Relaxed structures from a DFT study of a Ga vacancy near the interface of pseudomorphic Al0.25Ga0.75N on GaN(0001)

They can include metastable forms and reference structures, such as a clean host or a free molecule. Learned potentials proposed many of the starting structures, and made any amorphous part.

A periodic cell (Al20Ga139N160, charge +3), relaxed in r2SCAN:
319
Lattice="12.7344 0 0 0 11.0283 0 0 0 25.7721" pbc="T T T"
N 3.181 1.842 0.669
N 6.364 1.844 0.713
N 9.545 1.842 0.666
N 12.73 1.844 0.712
N 1.588 4.599 0.71
N 4.775 4.597 0.714
N 7.953 4.596 0.715
N 11.138 4.599 0.71
N 3.181 7.356 0.714
N 6.365 7.354 0.671
N 9.547 7.356 0.714
N 12.732 7.354 0.668
N 1.591 10.11 0.713
N 4.772 10.11 0.713
N 7.958 10.111 0.713
N 11.137 10.109 0.709
Ga 1.595 0.925 1.327
Ga 4.77 0.924 1.329
Ga 7.961 0.925 1.331
Ga 11.131 0.923 1.323
Ga 3.182 3.676 1.328
Ga 6.365 3.679 1.346
Ga 9.548 3.673 1.331
Ga 12.732 3.684 1.335
Ga 1.586 6.44 1.332
Ga 4.78 6.438 1.333
Ga 7.953 6.438 1.333
Ga 11.146 6.44 1.332
Ga 3.185 9.192 1.34
Ga 6.368 9.186 1.332
Ga 9.549 9.192 1.342
Ga 12.731 9.186 1.327
N 1.586 0.926 3.29
N 4.771 0.922 3.289
N 7.953 0.924 3.29
N 11.125 0.921 3.28
N 3.178 3.683 3.289
N 6.36 3.68 3.303
N 9.544 3.678 3.291
N 12.727 3.692 3.288
N 1.585 6.441 3.296
N 4.773 6.437 3.295
N 7.953 6.436 3.293
N 11.139 6.441 3.292
N 3.183 9.192 3.296
N 6.366 9.189 3.292
N 9.546 9.194 3.298
N 12.727 9.19 3.287
Ga 3.183 1.846 3.906
Ga 6.362 1.84 3.921
Ga 9.54 1.842 3.922
Ga 12.711 1.85 3.888
Ga 1.586 4.601 3.918
Ga 4.768 4.599 3.925
Ga 7.953 4.598 3.924
Ga 11.132 4.602 3.919
Ga 3.18 7.353 3.92
Ga 6.364 7.352 3.925
Ga 9.544 7.355 3.922
Ga 12.727 7.356 3.925
Ga 1.585 10.107 3.901
Ga 4.776 10.111 3.913
Ga 7.955 10.114 3.919
Ga 11.136 10.114 3.915
N 12.695 1.863 5.837
N 3.183 1.846 5.871
N 6.358 1.841 5.886
N 9.535 1.845 5.881
N 1.587 4.602 5.886
N 4.766 4.599 5.894
N 7.951 4.596 5.885
N 11.13 4.607 5.88
N 6.364 7.349 5.884
N 3.181 7.357 5.887
N 9.545 7.357 5.883
N 12.729 7.359 5.892
N 1.589 10.108 5.867
N 4.781 10.109 5.878
N 7.96 10.116 5.88
N 11.141 10.115 5.881
Ga 1.551 0.945 6.4
Ga 4.774 0.915 6.492
Ga 7.951 0.923 6.514
Ga 11.128 0.929 6.498
Ga 3.176 3.682 6.5
Ga 6.363 3.679 6.514
Ga 9.544 3.68 6.513
Ga 12.72 3.687 6.499
Ga 1.589 6.441 6.51
Ga 4.774 6.439 6.514
Ga 7.959 6.432 6.512
Ga 11.133 6.439 6.513
Ga 3.19 9.196 6.488
Ga 6.378 9.186 6.5
Ga 9.548 9.193 6.508
Ga 12.729 9.198 6.493
N 1.507 0.97 8.327
N 4.753 0.904 8.479
N 7.937 0.923 8.478
N 11.118 0.925 8.456
N 3.166 3.658 8.508
N 6.353 3.676 8.482
N 9.545 3.679 8.474
N 12.722 3.699 8.46
N 1.592 6.445 8.479
N 4.764 6.437 8.483
N 7.964 6.426 8.472
N 11.144 6.447 8.477
N 0.017 9.217 8.497
N 3.191 9.213 8.479
N 6.391 9.174 8.457
N 9.559 9.191 8.473
Ga 3.102 1.793 8.936
Ga 1.595 10.203 8.93
Ga 6.346 1.839 9.104
Ga 9.536 1.842 9.108
Ga 12.699 1.858 9.104
Ga 1.57 4.605 9.093
Ga 4.767 4.595 9.094
Ga 7.957 4.591 9.109
Ga 11.132 4.603 9.107
Ga 6.379 7.34 9.097
Ga 3.177 7.367 9.1
Ga 9.548 7.353 9.107
Ga 12.733 7.365 9.084
Ga 4.826 10.083 9.097
Ga 7.967 10.112 9.098
Ga 11.136 10.129 9.086
N 2.991 0.821 10.789
N 2.376 10.775 10.782
N 12.615 1.912 11.005
N 6.304 1.827 11.068
N 9.522 1.833 11.062
N 1.57 4.63 11.062
N 4.763 4.599 11.064
N 7.95 4.573 11.067
N 11.133 4.605 11.065
N 6.4 7.316 11.053
N -0.001 7.374 11.052
N 3.171 7.398 11.069
N 9.553 7.352 11.07
N 4.942 10.016 11.062
N 7.988 10.117 11.057
N 11.145 10.136 11.054
Ga 7.952 0.918 11.717
Ga 11.156 0.952 11.723
Ga 6.364 3.663 11.717
Ga 9.547 3.663 11.711
Ga 12.724 3.652 11.715
Ga 7.975 6.4 11.719
Ga 11.113 6.402 11.725
Ga 1.577 6.495 11.733
Ga 4.805 6.478 11.715
Ga 6.475 9.128 11.733
Ga 3.355 9.198 11.749
Ga 9.529 9.19 11.708
Ga 4.855 0.772 11.765
Ga 3.157 4.017 11.838
Ga 12.436 9.053 11.839
N 6.364 3.675 13.65
N 3.19 9.195 13.647
N 9.56 9.194 13.646
N 4.742 0.927 13.67
N 7.98 0.936 13.667
N 11.1 0.942 13.671
N 3.183 3.648 13.672
N 9.548 3.642 13.666
N 12.725 3.685 13.651
N 7.934 6.446 13.671
N 1.563 6.452 13.674
N 4.806 6.454 13.664
N 11.178 6.458 13.671
N 6.385 9.144 13.682
N 12.732 9.152 13.684
N 1.61 0.949 13.818
Ga 0.002 1.836 14.282
Al 3.174 1.827 14.275
Ga 6.372 1.841 14.308
Al 9.543 1.843 14.284
Ga 1.554 4.596 14.328
Ga 4.806 4.605 14.325
Ga 7.965 4.593 14.303
Ga 11.132 4.593 14.303
Al 0.001 7.332 14.315
Al 6.38 7.346 14.296
Ga 3.186 7.351 14.312
Ga 9.55 7.354 14.306
Ga 1.601 10.143 14.28
Ga 4.795 10.098 14.325
Ga 7.967 10.113 14.312
Ga 11.12 10.141 14.329
N 3.195 1.848 16.172
N 9.545 1.839 16.171
N 6.365 1.874 16.247
N 7.925 4.577 16.247
N 11.168 4.583 16.248
N 6.367 7.349 16.177
N -0.001 7.352 16.183
N 3.185 7.388 16.247
N 9.55 7.39 16.249
N 1.622 10.082 16.243
N 12.721 1.882 16.256
N 1.559 4.58 16.256
N 4.805 4.581 16.253
N 4.748 10.09 16.254
N 7.992 10.093 16.252
N 11.111 10.094 16.257
Ga 1.594 0.927 16.84
Ga 4.771 0.925 16.867
Ga 7.965 0.924 16.866
Ga 11.13 0.932 16.867
Ga 3.183 3.671 16.869
Al 6.369 3.675 16.862
Ga 9.547 3.668 16.863
Al 12.724 3.679 16.861
Ga 1.587 6.441 16.874
Ga 4.784 6.441 16.872
Ga 7.954 6.434 16.866
Ga 11.142 6.437 16.869
Ga 0.001 9.185 16.867
Al 3.184 9.19 16.859
Ga 6.373 9.179 16.869
Al 9.549 9.189 16.865
N 6.364 3.677 18.744
N 12.731 3.679 18.745
N 3.182 9.191 18.742
N 9.549 9.191 18.746
N 1.623 0.939 18.798
N 4.74 0.938 18.812
N 7.989 0.939 18.813
N 11.106 0.939 18.814
N 3.181 3.64 18.813
N 9.548 3.639 18.811
N 1.558 6.454 18.815
N 4.806 6.454 18.814
N 7.925 6.452 18.812
N 11.173 6.453 18.814
N -0.001 9.154 18.813
N 6.366 9.152 18.813
Ga 0 1.845 19.417
Al 3.179 1.837 19.415
Ga 6.365 1.846 19.423
Al 9.547 1.84 19.421
Ga 1.583 4.592 19.423
Ga 4.78 4.592 19.424
Ga 7.951 4.592 19.422
Ga 11.144 4.592 19.423
Ga 3.183 7.361 19.425
Al 6.367 7.352 19.422
Ga 9.548 7.359 19.424
Al 12.732 7.353 19.42
Ga 1.597 10.111 19.418
Ga 4.769 10.106 19.421
Ga 7.963 10.107 19.423
Ga 11.134 10.107 19.422
N 3.181 1.839 21.302
N 9.548 1.839 21.306
N 6.366 7.353 21.306
N 12.733 7.354 21.305
N -0.001 1.876 21.372
N 6.364 1.877 21.375
N 1.557 4.577 21.375
N 4.806 4.577 21.375
N 7.924 4.577 21.374
N 11.173 4.577 21.375
N 3.182 7.391 21.375
N 9.549 7.39 21.376
N 1.623 10.092 21.372
N 4.741 10.091 21.374
N 7.99 10.091 21.375
N 11.109 10.091 21.375
Ga 1.596 0.924 21.976
Ga 4.766 0.924 21.976
Ga 7.963 0.923 21.977
Ga 11.135 0.924 21.976
Ga 3.182 3.669 21.976
Al 6.365 3.677 21.978
Ga 9.548 3.669 21.977
Al 12.732 3.676 21.976
Ga 1.584 6.439 21.977
Ga 4.781 6.438 21.978
Ga 7.951 6.437 21.979
Ga 11.147 6.438 21.976
Ga 0 9.184 21.976
Al 3.182 9.192 21.977
Ga 6.366 9.183 21.977
Al 9.549 9.191 21.977
N 1.623 0.941 23.933
N 4.737 0.94 23.933
N 7.989 0.94 23.933
N 11.104 0.94 23.932
N 3.18 3.638 23.932
N 9.546 3.638 23.933
N 6.364 3.678 23.871
N 12.731 3.678 23.869
N 1.554 6.455 23.932
N 4.806 6.455 23.934
N 7.921 6.454 23.935
N 11.173 6.455 23.933
N 3.18 9.192 23.871
N 6.364 9.151 23.933
N 9.547 9.191 23.87
N 12.732 9.152 23.932
Al 3.18 1.839 24.538
Ga 6.363 1.843 24.529
Al 9.546 1.839 24.537
Ga 12.73 1.843 24.528
Ga 1.585 4.595 24.527
Ga 4.775 4.594 24.53
Ga 7.951 4.594 24.531
Ga 11.141 4.594 24.527
Ga 3.18 7.357 24.53
Al 6.364 7.353 24.541
Ga 9.546 7.356 24.53
Al 12.731 7.353 24.538
Ga 1.592 10.108 24.529
Ga 4.769 10.108 24.529
Ga 7.959 10.108 24.529
Ga 11.135 10.108 24.526

A periodic cell (Al20Ga139N160, charge +3), relaxed in r2SCAN:
319
Lattice="12.7344 0 0 0 11.0283 0 0 0 25.7721" pbc="T T T"
N 3.178 1.839 0.678
N 6.361 1.841 0.718
N 9.546 1.838 0.677
N 12.729 1.842 0.727
N 1.585 4.596 0.724
N 4.772 4.596 0.719
N 7.95 4.595 0.719
N 11.141 4.596 0.723
N 3.179 7.355 0.72
N 6.361 7.353 0.675
N 9.546 7.355 0.719
N 12.732 7.354 0.673
N 1.59 10.111 0.724
N 4.769 10.109 0.719
N 7.954 10.109 0.719
N 11.136 10.111 0.723
Ga 1.592 0.924 1.337
Ga 4.766 0.921 1.333
Ga 7.955 0.922 1.332
Ga 11.131 0.923 1.336
Ga 3.18 3.673 1.332
Ga 6.36 3.677 1.347
Ga 9.543 3.673 1.33
Ga 12.73 3.679 1.349
Ga 1.583 6.44 1.336
Ga 4.775 6.437 1.336
Ga 7.947 6.438 1.332
Ga 11.143 6.441 1.332
Ga 3.182 9.191 1.345
Ga 6.36 9.185 1.336
Ga 9.543 9.191 1.344
Ga 12.73 9.185 1.331
N 1.582 0.925 3.314
N 4.764 0.921 3.301
N 7.944 0.924 3.3
N 11.129 0.924 3.314
N 3.176 3.679 3.3
N 6.353 3.679 3.311
N 9.538 3.681 3.298
N 12.726 3.683 3.323
N 1.583 6.443 3.307
N 4.766 6.437 3.305
N 7.946 6.439 3.299
N 11.137 6.445 3.3
N 3.178 9.194 3.309
N 6.354 9.193 3.304
N 9.54 9.195 3.307
N 12.727 9.191 3.299
Ga 3.183 1.846 3.916
Ga 6.352 1.841 3.926
Ga 9.528 1.847 3.913
Ga 12.722 1.844 3.917
Ga 1.594 4.606 3.917
Ga 4.764 4.601 3.929
Ga 7.943 4.602 3.919
Ga 11.123 4.609 3.909
Ga 3.179 7.359 3.929
Ga 6.356 7.356 3.927
Ga 9.537 7.356 3.918
Ga 12.727 7.359 3.929
Ga 1.585 10.105 3.912
Ga 4.767 10.115 3.931
Ga 7.945 10.114 3.92
Ga 11.134 10.104 3.914
N 3.178 1.848 5.89
N 6.341 1.843 5.901
N 9.518 1.851 5.887
N 12.714 1.85 5.935
N 1.595 4.611 5.899
N 4.753 4.598 5.904
N 7.938 4.601 5.888
N 11.117 4.618 5.886
N 3.176 7.368 5.905
N 6.351 7.355 5.894
N 9.535 7.358 5.889
N 12.727 7.37 5.905
N 1.584 10.108 5.888
N 4.76 10.119 5.909
N 7.944 10.116 5.891
N 11.135 10.102 5.895
Ga 1.608 0.909 6.446
Ga 11.085 0.907 6.448
Ga 12.718 3.732 6.449
Ga 4.757 0.925 6.532
Ga 7.926 0.922 6.51
Ga 3.175 3.673 6.529
Ga 6.349 3.683 6.515
Ga 9.526 3.692 6.501
Ga 4.763 6.437 6.521
Ga 7.942 6.438 6.508
Ga 1.587 6.454 6.515
Ga 11.128 6.459 6.509
Ga 0.001 9.204 6.526
Ga 3.173 9.2 6.533
Ga 6.354 9.191 6.513
Ga 9.528 9.191 6.505
N 1.564 0.934 8.458
N 4.722 0.928 8.521
N 7.925 0.926 8.482
N 11.094 0.922 8.475
N 3.155 3.643 8.525
N 6.343 3.681 8.486
N 9.533 3.692 8.474
N 12.712 3.719 8.48
N 1.583 6.448 8.487
N 4.752 6.431 8.491
N 7.947 6.437 8.475
N 11.143 6.462 8.483
N 0.02 9.233 8.522
N 3.151 9.224 8.525
N 6.355 9.189 8.479
N 9.541 9.202 8.478
Ga 12.696 1.861 8.663
Ga 6.33 1.846 9.107
Ga 9.502 1.862 9.08
Ga 1.592 4.619 9.09
Ga 4.752 4.59 9.117
Ga 7.932 4.605 9.103
Ga 11.104 4.63 9.082
Ga 6.353 7.348 9.105
Ga 0.003 7.381 9.11
Ga 3.176 7.371 9.111
Ga 9.531 7.36 9.091
Ga 4.779 10.108 9.118
Ga 7.941 10.113 9.102
Ga 11.129 10.107 9.086
Ga 3.119 1.808 9.157
Ga 1.591 10.18 9.158
N 9.521 1.865 11.044
N 6.301 1.832 11.07
N 4.703 4.537 11.08
N 1.592 4.612 11.054
N 7.938 4.585 11.065
N 11.116 4.629 11.05
N 6.356 7.321 11.063
N 9.539 7.349 11.055
N 0.033 7.444 11.075
N 3.181 7.397 11.072
N 4.823 10.086 11.071
N 7.963 10.112 11.066
N 11.159 10.123 11.052
N 2.964 1.602 11.224
N 1.694 10.418 11.229
Ga 4.762 0.851 11.75
Ga 7.882 0.913 11.715
Ga 3.116 3.614 11.747
Ga 6.338 3.671 11.709
Ga 9.52 3.699 11.726
Ga 4.76 6.412 11.715
Ga 7.944 6.417 11.714
Ga 1.616 6.504 11.724
Ga 11.143 6.522 11.715
Ga 3.249 9.229 11.74
Ga 6.388 9.152 11.719
Ga 9.522 9.159 11.704
Ga 0.037 9.295 11.749
Ga 10.83 0.767 11.804
N 1.717 0.852 11.761
Ga 12.72 4.024 11.79
N 1.722 0.876 13.354
N 11.126 0.928 13.647
N 0.013 3.665 13.619
N 6.377 3.663 13.643
N 9.575 9.184 13.636
N 4.792 0.907 13.677
N 8.014 0.93 13.657
N 3.189 3.621 13.668
N 9.559 3.638 13.663
N 1.575 6.438 13.664
N 4.819 6.43 13.663
N 7.944 6.441 13.663
N 11.193 6.445 13.657
N 6.396 9.135 13.668
N 0.023 9.157 13.669
N 3.23 9.161 13.658
Ga 0.056 1.804 14.178
Al 3.243 1.816 14.222
Ga 1.642 10.071 14.25
Ga 6.394 1.833 14.309
Al 9.546 1.852 14.3
Ga 1.629 4.594 14.317
Ga 4.795 4.583 14.3
Ga 7.957 4.593 14.304
Ga 11.125 4.597 14.314
Al 0.018 7.342 14.286
Ga 3.212 7.328 14.31
Al 6.382 7.335 14.285
Ga 9.556 7.342 14.303
Ga 4.818 10.083 14.32
Ga 7.976 10.098 14.303
Ga 11.16 10.073 14.322
N 3.182 1.811 16.105
N 0.039 1.85 16.134
N 9.568 1.83 16.165
N 6.383 1.863 16.244
N 1.572 4.566 16.235
N 4.814 4.561 16.238
N 7.94 4.567 16.242
N 11.188 4.566 16.235
N 0.015 7.345 16.162
N 6.378 7.337 16.167
N 3.195 7.374 16.244
N 9.566 7.378 16.24
N 1.643 10.096 16.19
N 4.766 10.076 16.249
N 8.007 10.082 16.241
N 11.127 10.083 16.24
Ga 1.615 0.911 16.843
Ga 4.779 0.909 16.849
Ga 11.162 0.918 16.838
Ga 3.196 3.644 16.846
Al 0.016 3.654 16.827
Al 3.2 9.181 16.846
Ga 7.978 0.909 16.869
Al 6.378 3.666 16.859
Ga 9.558 3.662 16.868
Ga 1.597 6.429 16.867
Ga 4.795 6.422 16.867
Ga 7.963 6.427 16.866
Ga 11.164 6.432 16.865
Ga 0.023 9.177 16.851
Ga 6.386 9.166 16.869
Al 9.561 9.179 16.861
N 0.008 3.656 18.709
N 6.376 3.668 18.738
N 3.187 9.183 18.726
N 9.563 9.182 18.738
N 1.632 0.93 18.782
N 4.747 0.932 18.793
N 8.003 0.929 18.807
N 11.127 0.934 18.782
N 3.191 3.622 18.789
N 9.56 3.631 18.805
N 1.566 6.44 18.804
N 4.816 6.442 18.807
N 7.936 6.444 18.808
N 11.187 6.442 18.804
N 0.015 9.146 18.792
N 6.378 9.143 18.809
Ga 0.011 1.836 19.419
Al 3.191 1.828 19.414
Ga 6.374 1.837 19.42
Al 9.563 1.83 19.414
Ga 1.592 4.576 19.412
Ga 4.787 4.581 19.42
Ga 7.96 4.584 19.425
Ga 11.162 4.58 19.416
Al 0.01 7.345 19.417
Al 6.375 7.343 19.423
Ga 3.191 7.352 19.42
Ga 9.56 7.35 19.425
Ga 1.608 10.099 19.419
Ga 4.776 10.098 19.416
Ga 7.975 10.097 19.426
Ga 11.149 10.101 19.414
N 3.186 1.831 21.296
N 9.559 1.831 21.297
N 0.005 7.349 21.299
N 6.372 7.346 21.304
N 0.006 1.87 21.366
N 6.371 1.869 21.369
N 1.562 4.568 21.362
N 4.809 4.569 21.369
N 7.931 4.57 21.373
N 11.183 4.569 21.366
N 3.187 7.386 21.369
N 9.557 7.384 21.373
N 1.629 10.088 21.367
N 4.746 10.085 21.366
N 7.997 10.085 21.373
N 11.117 10.087 21.364
Ga 1.603 0.918 21.982
Ga 4.772 0.917 21.979
Ga 7.971 0.918 21.979
Ga 11.141 0.918 21.981
Al 0.005 3.67 21.98
Ga 3.186 3.662 21.979
Al 6.37 3.67 21.979
Ga 9.557 3.662 21.979
Ga 1.589 6.431 21.976
Ga 4.785 6.431 21.979
Ga 7.956 6.432 21.982
Ga 11.155 6.431 21.979
Ga 0.005 9.179 21.98
Al 3.187 9.186 21.979
Ga 6.37 9.177 21.98
Al 9.556 9.186 21.98
N 1.625 0.937 23.936
N 4.739 0.937 23.933
N 7.994 0.938 23.934
N 11.109 0.937 23.936
N 3.182 3.634 23.935
N 9.552 3.634 23.935
N 0 3.673 23.872
N 6.366 3.674 23.87
N 1.557 6.449 23.932
N 11.178 6.45 23.934
N 4.809 6.451 23.934
N 7.924 6.451 23.936
N 0 9.149 23.935
N 6.366 9.148 23.934
N 3.182 9.188 23.871
N 9.552 9.189 23.872
Ga -0.001 1.841 24.538
Al 3.183 1.836 24.545
Ga 6.366 1.841 24.533
Al 9.55 1.836 24.544
Ga 1.587 4.591 24.536
Ga 4.778 4.591 24.534
Ga 7.954 4.591 24.533
Ga 11.146 4.591 24.535
Al 0 7.35 24.542
Ga 3.183 7.354 24.534
Al 6.365 7.351 24.544
Ga 9.551 7.355 24.533
Ga 1.596 10.105 24.536
Ga 4.771 10.105 24.534
Ga 7.962 10.105 24.533
Ga 11.139 10.106 24.535

A periodic cell (Al20Ga139N160, charge +3), relaxed in r2SCAN:
319
Lattice="12.7344 0 0 0 11.0283 0 0 0 25.7721" pbc="T T T"
N 0 1.837 0.723
N 3.182 1.835 0.678
N 6.367 1.837 0.719
N 9.549 1.835 0.674
N 1.589 4.591 0.717
N 4.777 4.59 0.719
N 7.956 4.59 0.721
N 11.143 4.59 0.719
N -0.001 7.35 0.678
N 6.367 7.35 0.674
N 3.183 7.351 0.724
N 9.549 7.351 0.719
N 1.593 10.105 0.727
N 4.772 10.105 0.723
N 7.96 10.107 0.72
N 11.14 10.105 0.723
Ga 1.596 0.919 1.337
Ga 4.772 0.92 1.331
Ga 7.963 0.92 1.336
Ga 11.134 0.92 1.332
Ga 3.183 3.669 1.332
Ga 6.366 3.672 1.348
Ga 9.549 3.666 1.336
Ga 12.733 3.675 1.344
Ga 1.586 6.43 1.332
Ga 4.782 6.43 1.332
Ga 7.953 6.431 1.333
Ga 11.144 6.43 1.332
Ga 3.184 9.187 1.348
Ga 6.368 9.181 1.333
Ga 9.548 9.186 1.345
Ga 12.732 9.181 1.336
N 1.593 0.911 3.314
N 4.776 0.914 3.3
N 7.96 0.913 3.305
N 11.137 0.914 3.3
N 0 3.67 3.308
N 3.183 3.667 3.3
N 6.366 3.666 3.312
N 9.551 3.664 3.305
N 1.589 6.419 3.302
N 4.78 6.421 3.299
N 7.957 6.425 3.3
N 11.14 6.421 3.3
N 3.185 9.181 3.321
N 6.368 9.179 3.301
N 9.549 9.181 3.309
N 12.732 9.179 3.314
Ga 3.192 1.835 3.915
Ga 6.368 1.829 3.929
Ga 9.549 1.83 3.933
Ga 12.726 1.834 3.911
Ga 1.592 4.58 3.927
Ga 4.775 4.583 3.926
Ga 7.96 4.586 3.923
Ga 11.141 4.583 3.926
Ga 3.187 7.331 3.908
Ga 6.369 7.342 3.923
Ga 9.549 7.341 3.92
Ga 12.73 7.332 3.912
Ga 1.591 10.098 3.916
Ga 4.785 10.108 3.914
Ga 7.958 10.103 3.922
Ga 11.134 10.108 3.915
N 3.191 1.831 5.889
N 6.363 1.821 5.905
N 9.556 1.822 5.907
N 12.727 1.831 5.888
N 1.592 4.571 5.907
N 4.772 4.573 5.901
N 7.96 4.58 5.893
N 11.146 4.573 5.901
N 3.188 7.321 5.884
N 6.367 7.338 5.893
N 9.552 7.338 5.891
N 12.73 7.322 5.886
N 1.592 10.09 5.933
N 4.787 10.109 5.896
N 7.959 10.101 5.894
N 11.132 10.109 5.896
Ga 1.592 0.942 6.445
Ga 3.223 9.151 6.445
Ga 12.695 9.152 6.447
Ga 4.771 0.917 6.528
Ga 7.959 0.909 6.521
Ga 11.148 0.917 6.528
Ga 3.186 3.659 6.532
Ga 6.371 3.662 6.517
Ga 9.547 3.662 6.518
Ga 12.733 3.659 6.531
Ga 1.592 6.41 6.501
Ga 4.786 6.407 6.509
Ga 7.96 6.416 6.511
Ga 11.132 6.407 6.51
Ga 6.377 9.174 6.506
Ga 9.542 9.174 6.507
N 1.593 0.893 8.457
N 4.74 0.919 8.524
N 7.96 0.913 8.494
N 11.18 0.918 8.525
N 0.013 3.628 8.524
N 3.172 3.629 8.521
N 6.367 3.66 8.486
N 9.553 3.659 8.485
N 1.592 6.415 8.473
N 4.775 6.404 8.481
N 7.96 6.418 8.479
N 11.143 6.404 8.482
N 3.208 9.154 8.475
N 6.366 9.176 8.477
N 9.554 9.176 8.481
N 12.712 9.155 8.474
Ga 1.593 10.07 8.66
Ga 6.361 1.829 9.117
Ga 9.56 1.83 9.116
Ga 1.593 4.585 9.116
Ga 4.774 4.563 9.107
Ga 7.961 4.58 9.109
Ga 11.144 4.563 9.109
Ga 3.188 7.309 9.082
Ga 6.37 7.332 9.098
Ga 9.55 7.33 9.101
Ga 12.731 7.311 9.081
Ga 4.793 10.104 9.085
Ga 7.959 10.101 9.092
Ga 11.13 10.104 9.086
Ga 0.056 1.798 9.159
Ga 3.13 1.8 9.157
N 0.006 7.34 11.045
N 3.179 7.336 11.049
N 4.775 10.122 11.048
N 6.307 1.816 11.08
N 9.616 1.817 11.077
N 4.744 4.545 11.07
N 11.172 4.543 11.072
N 1.594 4.643 11.07
N 7.963 4.574 11.071
N 6.36 7.341 11.06
N 9.56 7.338 11.067
N 7.957 10.117 11.055
N 11.152 10.122 11.051
N 0.313 1.767 11.229
N 2.874 1.773 11.222
Ga 4.702 0.905 11.745
Ga 7.962 0.924 11.714
Ga 11.218 0.905 11.749
Ga 0.06 3.698 11.74
Ga 3.126 3.7 11.749
Ga 6.364 3.661 11.709
Ga 9.556 3.659 11.721
Ga 1.59 6.445 11.736
Ga 4.804 6.375 11.714
Ga 7.958 6.414 11.713
Ga 11.118 6.374 11.716
Ga 6.41 9.177 11.712
Ga 9.508 9.179 11.701
N 1.597 1.062 11.763
Ga 3.472 9.022 11.79
Ga 12.441 9.017 11.808
N 1.62 1.057 13.353
N 6.364 3.695 13.644
N 3.181 9.218 13.62
N 9.553 9.209 13.634
N 4.737 0.957 13.666
N 7.99 0.954 13.66
N 11.12 0.956 13.67
N 0 3.73 13.658
N 3.183 3.698 13.677
N 9.553 3.659 13.668
N 1.56 6.482 13.671
N 4.8 6.478 13.658
N 7.927 6.467 13.662
N 11.177 6.476 13.659
N 6.362 9.174 13.656
N 12.73 9.179 13.651
Al 3.198 1.9 14.22
Ga 12.721 1.898 14.248
Ga 1.589 10.18 14.181
Ga 6.375 1.864 14.297
Al 9.544 1.862 14.283
Ga 1.591 4.63 14.324
Ga 4.788 4.622 14.309
Ga 7.958 4.611 14.3
Ga 11.129 4.621 14.31
Al 0.002 7.351 14.307
Ga 3.178 7.351 14.321
Al 6.37 7.368 14.283
Ga 9.544 7.367 14.3
Ga 4.798 10.146 14.316
Ga 7.958 10.131 14.301
Ga 11.113 10.145 14.323
N 3.161 1.852 16.104
N 1.621 10.14 16.137
N 0.013 1.89 16.189
N 6.361 1.89 16.235
N 9.55 1.854 16.162
N 4.803 4.597 16.244
N 7.926 4.594 16.241
N 11.171 4.598 16.245
N -0.001 7.377 16.17
N 3.179 7.414 16.241
N 6.363 7.37 16.163
N 9.549 7.405 16.238
N 4.742 10.11 16.234
N 7.987 10.107 16.237
N 11.108 10.11 16.241
N 1.559 4.606 16.25
Ga 1.596 0.947 16.843
Ga 4.757 0.948 16.844
Al 12.733 3.696 16.847
Ga 0.007 9.213 16.841
Al 3.173 9.222 16.83
Ga 7.962 0.939 16.862
Ga 11.137 0.948 16.851
Ga 3.179 3.683 16.851
Al 6.366 3.693 16.857
Ga 9.546 3.686 16.864
Ga 1.582 6.46 16.876
Ga 4.783 6.457 16.868
Ga 7.949 6.452 16.863
Ga 11.143 6.457 16.87
Ga 6.367 9.196 16.865
Al 9.544 9.203 16.86
N 6.364 3.69 18.736
N 12.732 3.685 18.727
N 3.17 9.212 18.712
N 9.549 9.204 18.737
N 1.622 0.951 18.783
N 4.734 0.955 18.788
N 7.989 0.951 18.803
N 11.112 0.955 18.792
N 3.18 3.647 18.793
N 9.548 3.652 18.805
N 1.557 6.467 18.809
N 4.803 6.469 18.807
N 7.923 6.467 18.805
N 11.174 6.468 18.808
N 0.005 9.172 18.784
N 6.361 9.167 18.804
Ga -0.001 1.858 19.419
Al 3.18 1.851 19.414
Ga 6.362 1.858 19.418
Al 9.549 1.851 19.416
Ga 1.583 4.601 19.418
Ga 4.777 4.604 19.42
Ga 7.95 4.605 19.423
Ga 11.147 4.604 19.421
Ga 3.18 7.38 19.419
Al 6.364 7.366 19.422
Ga 9.547 7.372 19.426
Al 12.732 7.371 19.417
Ga 1.595 10.123 19.42
Ga 4.761 10.122 19.412
Ga 7.962 10.12 19.424
Ga 11.137 10.121 19.415
N 3.179 1.846 21.296
N 9.55 1.845 21.299
N 6.365 7.361 21.303
N 12.732 7.365 21.299
N 0 1.883 21.367
N 6.363 1.883 21.367
N 1.557 4.585 21.367
N 4.804 4.585 21.369
N 7.924 4.584 21.372
N 11.175 4.585 21.37
N 3.181 7.403 21.368
N 9.549 7.398 21.373
N 1.622 10.101 21.367
N 4.737 10.1 21.363
N 7.989 10.099 21.371
N 11.11 10.099 21.365
Ga 1.597 0.932 21.982
Ga 4.765 0.93 21.979
Ga 7.963 0.931 21.979
Ga 11.134 0.93 21.98
Ga 3.181 3.676 21.979
Al 6.364 3.683 21.979
Ga 9.549 3.676 21.979
Al 12.733 3.684 21.979
Ga 1.583 6.447 21.977
Ga 4.779 6.446 21.979
Ga 7.95 6.444 21.982
Ga 11.148 6.446 21.98
Al 3.181 9.2 21.981
Ga 6.363 9.191 21.979
Al 9.549 9.199 21.979
Ga 12.732 9.192 21.982
N 1.625 0.941 23.936
N 4.738 0.942 23.934
N 7.992 0.943 23.933
N 11.107 0.942 23.935
N 3.182 3.638 23.933
N 9.549 3.639 23.934
N 6.365 3.679 23.87
N 12.733 3.678 23.871
N 1.556 6.457 23.933
N 4.807 6.456 23.934
N 7.923 6.456 23.936
N 11.177 6.456 23.935
N -0.001 9.154 23.936
N 3.181 9.194 23.873
N 6.364 9.154 23.934
N 9.55 9.194 23.871
Al 3.182 1.84 24.545
Ga 6.366 1.845 24.533
Al 9.549 1.841 24.543
Ga 12.733 1.845 24.536
Ga 1.587 4.595 24.532
Ga 4.778 4.595 24.533
Ga 7.954 4.594 24.535
Ga 11.144 4.595 24.533
Ga 3.182 7.359 24.535
Al 6.365 7.354 24.543
Ga 9.549 7.359 24.533
Al 12.733 7.354 24.545
Ga 1.594 10.11 24.538
Ga 4.77 10.11 24.535
Ga 7.961 10.111 24.533
Ga 11.137 10.11 24.536
